Computed values

| Formula | Symmetry | Case | Functional | Remark | Result |
|---|---|---|---|---|---|
| wurtzite GaN | P63mc | Ge on Ga's site next to Li on Ga's site, in its lowest form at each charge | HSE06 | not checked against measurements | lowest principal elastic dipole moment at charge +1 and E_F = E_v (positive sign: defect expands the lattice) -0.2 eV; intermediate principal value of the elastic dipole tensor (positive = expansive) for charge state +1, Fermi level at the VBM 3.1 eV; most positive principal value of the elastic dipole tensor for charge state +1, Fermi level pinned at the VBM (positive for an expansive defect) 6.6 eV |
| β-Ga2O3 | C2/m | Ti on Ga's site next to a vacancy of Ga, in its lowest form at each charge | DD-r2SCAN | the supercell may bias an open shell's anisotropy; not checked against measurements | algebraically smallest eigenvalue of P_ij, the elastic dipole tensor, in the 0 charge state (positive if the crystal expands) -11.6 eV; median of the three elastic dipole tensor eigenvalues for the defect with charge 0 (positive when the crystal tends to expand) -3.8 eV; largest principal value of the elastic dipole tensor in charge state 0 (positive for lattice expansion) 4.0 eV |
| HfZrO4 | Pc | W on Hf's site next to a vacancy of O, an ordered alloy, in its lowest form at each charge | r²SCAN | the supercell may bias an open shell's anisotropy; not checked against measurements | lowest principal elastic dipole moment at charge +3 and E_F = E_v (positive sign: defect expands the lattice) -10.3 eV; intermediate principal value of the elastic dipole tensor (positive = expansive) for charge state +3, Fermi level at the VBM -2.7 eV; most positive principal value of the elastic dipole tensor for charge state +3, Fermi level pinned at the VBM (positive for an expansive defect) 5.0 eV |
| HfO2 | Pca21 | Sr on Hf's site next to a vacancy of O, in its lowest form at each charge | r²SCAN | not checked against measurements | algebraically smallest eigenvalue of P_ij, the elastic dipole tensor, in the 0 charge state (positive if the crystal expands) 9.2 eV; median of the three elastic dipole tensor eigenvalues for the defect with charge 0 (positive when the crystal tends to expand) 11.6 eV; largest principal value of the elastic dipole tensor in charge state 0 (positive for lattice expansion) 15.9 eV |
| θ-Al2O3 | - | Ni interstitial defect, minimum-energy geometry along the jump path | r²SCAN | a rival form or path lies close; the supercell may bias an open shell's anisotropy; not checked against measurements | lowest principal elastic dipole moment at charge +2 and E_F = E_v (positive sign: defect expands the lattice) 1.9 eV; intermediate principal value of the elastic dipole tensor (positive = expansive) for charge state +2, Fermi level at the VBM 15.7 eV; most positive principal value of the elastic dipole tensor for charge state +2, Fermi level pinned at the VBM (positive for an expansive defect) 29.1 eV |
| rutile GeO2 | P42/mnm | interstitial Au, in the lowest form on its migration path | HSE06 | not checked against measurements | lowest principal elastic dipole moment at charge +3 and E_F = E_v (positive sign: defect expands the lattice) 33.4 eV; intermediate principal value of the elastic dipole tensor (positive = expansive) for charge state +3, Fermi level at the VBM 43.4 eV; most positive principal value of the elastic dipole tensor for charge state +3, Fermi level pinned at the VBM (positive for an expansive defect) 46.2 eV |
| alpha-quartz O2Si | - | C on the O site next to N on the O site, energetically preferred configuration in each charge state | HSE06 | the supercell may bias an open shell's anisotropy; depends on the cell's size; not checked against measurements | algebraically smallest eigenvalue of P_ij, the elastic dipole tensor, in the 0 charge state (positive if the crystal expands) -13.5 eV; median of the three elastic dipole tensor eigenvalues for the defect with charge 0 (positive when the crystal tends to expand) -4.5 eV; largest principal value of the elastic dipole tensor in charge state 0 (positive for lattice expansion) 3.5 eV |
| 4H-CSi | - | P on the C site next to vanadium on the Si site, energetically preferred configuration in each charge state | r²SCAN | not checked against measurements | lowest principal elastic dipole moment at charge +1 and E_F = E_v (positive sign: defect expands the lattice) 6.1 eV; intermediate principal value of the elastic dipole tensor (positive = expansive) for charge state +1, Fermi level at the VBM 25.6 eV; most positive principal value of the elastic dipole tensor for charge state +1, Fermi level pinned at the VBM (positive for an expansive defect) 25.9 eV |